Calculated properties

compound	symmetry	theory	result
Ba2Zn2Sb3	C2/m	r2SCAN+rVV10	plasma frequency ωp 0.28 eV; Fermi-surface rms average of vF 2.22 ×10⁵ m/s; plasma frequency along the direction where it is lowest 0.15 eV; maximum plasma frequency 0.40 eV; ρ0λ along the best axis 797 ×10⁻¹⁶ Ω m²
Ta₂CrTe₂Se₄	Pc	r2SCAN+rVV10	shear modulus of elasticity 21.4 GPa; Young's modulus 54.5 GPa; Poisson's ratio 0.28; D_calc 7.71 g/cm^3; B 33.2 GPa; elastic anisotropy index Aᵁ 3.6
KCuZrF7	Cmcm	DFT-r2SCAN	hole mass parallel to the c-axis 23 m_0
Ti₃MnSe₆	R3̄	DFT-r2SCAN	V/N 21.1 A^3/atom
YbLiO₂	I4₁/amd	DFT-HSE06	theoretical Eg (direct) 4.82 eV
FeH2P3O10	P21/c	DFT-HSE06	maximum magnitude of the atomic-sphere moment μ(Fe) 4.08 μB
rock-salt HfC	-	DFT-r2SCAN	imaginary part of the interband dielectric function at 0.5 eV 24; imaginary part of the interband dielectric function at 0.75 eV 30; imaginary part of the interband dielectric function at 1 eV 25; imaginary part of the interband dielectric function at 1.25 eV 20; imaginary part of the interband dielectric function at 1.5 eV 17; imaginary part of the interband dielectric function at 2 eV 14
LiAc3Ti2O9	P-3m1	DFT-r2SCAN	average Bader charge of Li 0.90 e; average Bader charge of Ac 2.29 e; average Bader charge of Ti 2.29 e; average Bader charge of O -1.37 e
In₂MnGeO₆	R3	r2SCAN+U	effective mass of holes in the a–b plane 5.2 m_0; hole mass parallel to the c-axis 5.5 m_0
C32H28Cl2CuN4	P-1	DFT-HSE06	theoretical E_gap 3.04 eV
SmNaP₂S₆	P2₁/c	DFT-r2SCAN	CBM effective mass 3.80 m_0
PuCsHBr₆	P1	r2SCAN+rVV10	E_hull 59 meV atom⁻¹; E_coh per atom 3.14 eV per atom; D_calc 4.40 g/cm^3; SOC-corrected formation energy -1.403 eV per atom